diffusion of host Ti atoms along the [1-210](10-12) STGB of HCP titanium was studied in RPBE (remark: the same calculation in r2SCAN missed its lab check), where its formation energy of the Ti self-interstitial equals 1.70 eV.